formula	symmetry	case	functional	remark	result
HfCrN	P4/nmm, tetragonal	-	SCAN	-	electronic DOS in a window of about ±0.2 eV centered on the Fermi energy 0.475 states/eV per atom
CaY2SnO	P4/mmm, tetragonal	-	DFT-PBEsol	-	electronic DOS in a window of about ±0.2 eV centered on the Fermi energy 0.714 states/eV per atom; arithmetic mean of the Voigt and Reuss shear moduli 42.33 GPa; VRH-averaged elastic modulus E 108.1 GPa; elastic stiffness coefficient c11 141.0 GPa; elastic stiffness coefficient c12 66.91 GPa; elastic stiffness coefficient c13 47.36 GPa
In2Sc2Zr	I4/mmm, tetragonal	-	WC	-	electronic DOS in a window of about ±0.2 eV centered on the Fermi energy 1.104 states/eV per atom
titanium monofluoride (TiF)	R-3m, rhombohedral	(0001) plane strained biaxially by +2%	DFT-r2SCAN	doubtful: the average over energy may be far from the value at the Fermi level itself, and can even change the other way	electronic DOS in a window of about ±0.2 eV centered on the Fermi energy 0.392 states/eV per atom; ⟨vF⟩ 1.146 10⁵ m/s
ScZrV2Sb2	I4mm, tetragonal	-	DFT-r2SCAN	-	electronic DOS in a window of about ±0.2 eV centered on the Fermi energy 0.529 states/eV per atom
Cu2GaGe3	P-4m2, tetragonal	-	r²SCAN+rVV10	-	electronic DOS in a window of about ±0.2 eV centered on the Fermi energy 0.241 states/eV per atom
BaCd3Te4	Cmmm, orthorhombic	-	MS0	-	electronic DOS in a window of about ±0.2 eV centered on the Fermi energy 0.436 states/eV per atom
Ni3In	Pm-3m	+2.4% uniaxial strain along [001]	DFT (LDA)	-	electronic DOS in a window of about ±0.2 eV centered on the Fermi energy 1.177 states/eV per atom; ⟨vF⟩ 2.113 10⁵ m/s; spin polarization near the Fermi level -39.62 %; largest single-site spin moment (m_max) 0.223 μ_B
W2MoSi6	Fmmm, orthorhombic	-	rMS-RPBEl	-	electronic DOS in a window of about ±0.2 eV centered on the Fermi energy 0.072 states/eV per atom
TiZr2N	Immm	-	optPBE-vdW	-	electronic DOS in a window of about ±0.2 eV centered on the Fermi energy 0.812 states/eV per atom; ⟨vF⟩ 2.785 10⁵ m/s
BaCdPb	P63/mmc, hexagonal	-	r²SCAN+SOC	-	electronic DOS in a window of about ±0.2 eV centered on the Fermi energy 0.116 states/eV per atom
palladium diantimonide (PdSb2)	Pnnm, orthorhombic	-1.2% uniaxial deformation along [010]	vdW-DF3-opt2	-	electronic DOS in a window of about ±0.2 eV centered on the Fermi energy 0.389 states/eV per atom; energy difference ΔE with respect to the unstrained lattice 1.308 meV atom⁻¹; tension-positive uniaxial stress -1.539 GPa
YTi2N3	P-3m1, trigonal	-	HISS	-	electronic DOS in a window of about ±0.2 eV centered on the Fermi energy 0.267 states/eV per atom; arithmetic mean of the Voigt and Reuss shear moduli 166.4 GPa; VRH-averaged elastic modulus E 412.7 GPa; elastic stiffness coefficient c11 451.8 GPa; elastic stiffness coefficient c12 124.7 GPa; elastic stiffness coefficient c13 187.2 GPa
V8Ir	I4/mmm, tetragonal	-	r²SCAN+SOC	-	electronic DOS in a window of about ±0.2 eV centered on the Fermi energy 1.074 states/eV per atom
MnCo2	Fd-3m, cubic	-	DFT (LDA)	-	electronic DOS in a window of about ±0.2 eV centered on the Fermi energy 1.443 states/eV per atom; spin polarization near the Fermi level -10.06 %; largest single-site spin moment (m_max) 3.078 μ_B
Ni2AuSn	Cmcm, orthorhombic	-	HISS	-	electronic DOS in a window of about ±0.2 eV centered on the Fermi energy 0.330 states/eV per atom
CoAgSn4	P4/mmm, tetragonal	-	DFT-HSE06	-	electronic DOS in a window of about ±0.2 eV centered on the Fermi energy 0.479 states/eV per atom
NiCu2Al	F-43m, cubic	with the lattice vectors of PtCu2Al	DFT-r2SCAN	-	electronic DOS in a window of about ±0.2 eV centered on the Fermi energy 0.423 states/eV per atom; ⟨vF⟩ 7.939 10⁵ m/s; largest single-site spin moment (m_max) 0.000 μ_B
CrB-type VB	Cmcm	-1.6% uniaxial strain along [010]	DFT (LDA)	-	electronic DOS in a window of about ±0.2 eV centered on the Fermi energy 0.301 states/eV per atom; ⟨vF⟩ 3.928 10⁵ m/s
LaRhIn2	Cmcm, orthorhombic	-	DFT-r2SCAN	-	electronic DOS in a window of about ±0.2 eV centered on the Fermi energy 0.401 states/eV per atom
RuPt4	R-3m, rhombohedral	-	r²SCAN+rVV10	-	electronic DOS in a window of about ±0.2 eV centered on the Fermi energy 1.308 states/eV per atom
Heusler TiFe2Sn	Fm-3m, cubic	-	WC	-	electronic DOS in a window of about ±0.2 eV centered on the Fermi energy 0.259 states/eV per atom; ⟨vF⟩ 1.508 10⁵ m/s
RhPd5	P4/mmm, tetragonal	-	DFT-r2SCAN	-	electronic DOS in a window of about ±0.2 eV centered on the Fermi energy 1.934 states/eV per atom
Sc4Ti2MgZnN2	I4/mmm, tetragonal	-	DFT-r2SCAN	-	electronic DOS in a window of about ±0.2 eV centered on the Fermi energy 0.501 states/eV per atom